DFT results

Q: What does r²SCAN give for a neutral P vacancy (V_P) (site 1 of 3) in ordered InP₀.₇₅Sb₀.₂₅ [P1] (32 atoms per supercell)?
A: The average outward displacement of the defect's nearest neighbors is -0.132 Å and the largest host-atom relaxation distance is 0.679 Å.

Q: What does GGA-PBEsol give for neutral Ni on the Cu site (Ni_Cu) in Al₄CuNiCo₂ [P4/mmm] (32 atoms per supercell)?
A: The average outward displacement of the defect's nearest neighbors is -0.025 Å and the largest host-atom relaxation distance is 0.025 Å.

Task: estimate the r²SCAN result for a neutral Si vacancy (next to 1 Mo, 2 Nb, 5 Si and 2 W) in NbWMo2Si8 [I4/mmm] (24-atom cell).
Answer: average outward displacement of the defect's nearest neighbors -0.001 Å and largest host-atom relaxation distance 0.106 Å

Q: What does r2SCAN+rVV10 give for a neutral F vacancy (site 3 of 3) in CrF5 [C2/c] (36-atom cell)?
A: The average outward displacement of the defect's nearest neighbors is 0.262 Å and the largest host-atom relaxation distance is 0.743 Å.

Task: estimate the r²SCAN result for a neutral Na vacancy (V_Na) in NaCl (32 atoms per supercell).
Answer: average outward displacement of the defect's nearest neighbors 0.078 Å and largest host-atom relaxation distance 0.078 Å

Q: What does r²SCAN give for a neutral Mg vacancy (V_Mg) in Be₂MgN₂ [P3̄m1] (45 atoms per supercell)?
A: The average outward displacement of the defect's nearest neighbors is 0.078 Å and the largest host-atom relaxation distance is 0.082 Å.

Task: estimate the HSE result for a neutral C vacancy (V_C) in CsBC₄N₄ [C2/c] (40 atoms per supercell).
Answer: average outward displacement of the defect's nearest neighbors -1.045 Å and largest host-atom relaxation distance 1.065 Å

Task: estimate the r²SCAN result for a neutral Mn vacancy in TaNbMoMn [F-43m] (32-atom cell).
Answer: average outward displacement of the defect's nearest neighbors -0.002 Å and largest host-atom relaxation distance 0.011 Å

Q: What does r²SCAN give for a neutral Ta vacancy (next to 8 Ta) in Ta3W [P4/mmm] (32-atom cell)?
A: The average outward displacement of the defect's nearest neighbors is -0.106 Å and the largest host-atom relaxation distance is 0.106 Å.

Task: estimate the r²SCAN result for a neutral Pt vacancy (V_Pt) (site 1 of 4) in GaPt₉Mg₂ [P4/mmm] (24 atoms per supercell).
Answer: average outward displacement of the defect's nearest neighbors -0.053 Å and largest host-atom relaxation distance 0.086 Å

Q: What does r²SCAN give for neutral In on the Cu site (In_Cu) in InCu₂O₄ [I4₁/a] (28 atoms per supercell)?
A: The average outward displacement of the defect's nearest neighbors is 0.187 Å and the largest host-atom relaxation distance is 0.209 Å.

Q: What does r²SCAN give for neutral Ga on the Y site (Ga_Y) in Ga₂Zn₂YSr [P3̄m1] (24 atoms per supercell)?
A: The average outward displacement of the defect's nearest neighbors is -0.044 Å and the largest host-atom relaxation distance is 0.064 Å.

Task: estimate the r²SCAN result for a neutral Mg vacancy (V_Mg) (13-fold site) in PtRh₂Mg₅ [Pbam] (32 atoms per supercell).
Answer: average outward displacement of the defect's nearest neighbors -0.045 Å and largest host-atom relaxation distance 0.245 Å

Task: estimate the r²SCAN result for a neutral F vacancy (Vac_F) (site 1 of 2) in VInBaF₆ [P3m1] (27 atoms per supercell).
Answer: average outward displacement of the defect's nearest neighbors 0.067 Å and largest host-atom relaxation distance 0.457 Å

Q: What does GGA-PBEsol give for a neutral Mo vacancy (V_Mo) in Mo₂NbTiN₄ [P6̄m2] (32 atoms per supercell)?
A: The average outward displacement of the defect's nearest neighbors is 0.029 Å and the largest host-atom relaxation distance is 0.191 Å.

Task: estimate the r²SCAN result for a neutral Mg vacancy in Mg2La3Al7 [R-3m] (48-atom cell).
Answer: average outward displacement of the defect's nearest neighbors -0.093 Å and largest host-atom relaxation distance 0.126 Å

Task: estimate the r2SCAN+D3(BJ) result for a neutral In vacancy (V_In) (site 5 of 6) in GaIn₃Se₂S₂ [P3m1] (48 atoms per supercell).
Answer: average outward displacement of the defect's nearest neighbors -0.171 Å and largest host-atom relaxation distance 0.580 Å

Q: What does r²SCAN give for a neutral Y-on-Ni antisite in YNiP [P63/mmc] (36-atom cell)?
A: The average outward displacement of the defect's nearest neighbors is 0.143 Å and the largest host-atom relaxation distance is 0.413 Å.

Q: What does r²SCAN give for a neutral Bi vacancy (V_Bi) in BiNa₂Cs [P3̄m1] (32 atoms per supercell)?
A: The average outward displacement of the defect's nearest neighbors is 0.080 Å and the largest host-atom relaxation distance is 0.332 Å.

Task: estimate the r²SCAN result for a neutral As vacancy (V_As) (site 2 of 3) in Ga₇P₂As₅ [I4̄m2] (28 atoms per supercell).
Answer: average outward displacement of the defect's nearest neighbors -0.175 Å and largest host-atom relaxation distance 0.993 Å

Task: estimate the GGA-PBEsol result for neutral Ga on the In site (Ga_In) in Ga₂InTe₄ [I4̄] (35 atoms per supercell).
Answer: average outward displacement of the defect's nearest neighbors -0.180 Å and largest host-atom relaxation distance 0.183 Å

Q: What does r²SCAN give for neutral Ta on the Nb site (Ta_Nb) (site 2 of 5) in ordered Ta₀.₁₂₅Nb₀.₈₇₅P [Amm2] (32 atoms per supercell)?
A: The average outward displacement of the defect's nearest neighbors is -0.003 Å and the largest host-atom relaxation distance is 0.007 Å.

Q: What does r²SCAN give for a neutral Sc vacancy (V_Sc) in Cr₄TaSc [F4̄3m] (24 atoms per supercell)?
A: The average outward displacement of the defect's nearest neighbors is -0.033 Å and the largest host-atom relaxation distance is 0.039 Å.

Q: What does r²SCAN give for a neutral Al vacancy in Zr3CuAl3Ge2 [P-62m] (27-atom cell)?
A: The average outward displacement of the defect's nearest neighbors is -0.031 Å and the largest host-atom relaxation distance is 0.092 Å.